Computed values

We ran HLE17 on an atomically thin sheet of MgAl2Se4 (R-3m, rhombohedral) (1 layer) and found that its directionally averaged hole effective mass (harmonic mean) is 0.745 mₑ.
When the (100) surface of Mg2ScZn (I4/mmm) (11.3 Å film) is calculated with PBEsol, the surface formation energy is 1.17 J m-2.